{"compound": "YScInN₃", "space_group": "Pmmn", "system": "Ge replacing In, 1 in every 8 substituted", "method": "HSE06 hybrid DFT", "calculated largest gap near EF [eV]": 1.615, "calculated highest occupied to lowest unoccupied eigenvalue gap [eV]": 0.000}
{"compound": "LiH₂N", "system": "neutral vacant H site in a sheet, 48 atoms per supercell", "method": "DFT-LDA", "remark": "doubtful: the result may have an error that comes from the set-up or the analysis", "largest single-site spin moment (m_max) [Bohr magnetons]": 0.288}
{"compound": "Pt₄Se₆TeS", "space_group": "Cm", "method": "r2SCAN+D3(BJ)", "density of states N(E) averaged over approximately EF ± 0.4 eV [states/eV per atom]": 0.238, "mixing energy relative to Pt₂Se₃Te and Pt₂Se₃S in the C2/m structure [meV atom⁻¹]": 3.217}
{"compound": "CaSn₂S₄", "space_group": "Ama2", "system": "neutral vacant S site (3-fold site), 28-atom host supercell, chemical potentials taken from the elemental phases", "method": "PET-OMat-S+D3(BJ) (machine-learned potential)", "formation enthalpy [eV]": 1.29}
{"compound": "Ti₇Nb₃", "system": "film, in (100) orientation,, approximately 13 Å thick, indexed in the ordered unit cell, with Ta on the outermost Ti sites", "method": "r2SCAN meta-GGA", "density of states N(E) averaged over approximately EF ± 0.2 eV [states/eV per atom]": 1.445}
{"compound": "(112̄0) BaSrPtGe surface", "space_group": "R3m", "system": "8.8 Å thick film", "method": "SevenNet-l3i5 (machine-learned potential)", "surface energy [J/m²]": 0.45}
{"compound": "Pb₈S₅Se₃", "space_group": "Pm", "system": "As replacing S (site 2 of 5), 1 in every 10 substituted", "method": "r2SCAN+rVV10+SOC", "remark": "doubtful: it includes the strain energy of another functional's geometry", "energy of substitution [eV]": 1.64}
{"compound": "NiCu₂Al₂", "space_group": "R3̄m", "system": "Co replacing Ni, 1 in every 7 substituted", "method": "PBEsol+DMFT", "largest local d moment surviving at long times in the paramagnet [Bohr magnetons]": 1.594, "largest instantaneous d-electron local moment [Bohr magnetons]": 1.863}
{"compound": "Ge₄SSe₃", "space_group": "P2₁/m", "system": "isolated sheet, 3 monolayers", "method": "DFT-LDA", "ionization potential (IP) [eV]": 5.00}
{"compound": "TaNb₉", "space_group": "P4/mmm", "method": "r2SCAN meta-GGA", "V/N [A^3/atom]": 18.0}
{"compound": "(110) AuAgSb surface", "space_group": "F4̄3m", "system": "4.5 Å thick film", "method": "optB86b-vdW", "remark": "doubtful: it includes the strain energy of another functional's geometry", "surface energy [J/m²]": 0.81}
{"compound": "Rh2O3(II)-type aluminium oxide", "method": "DFT (PBEsol)", "calculated largest gap near EF [eV]": 5.496, "calculated highest occupied to lowest unoccupied eigenvalue gap [eV]": 5.496, "measured": "Al2O3 (α (sapphire), R-3c): band gap = 8.8 eV"}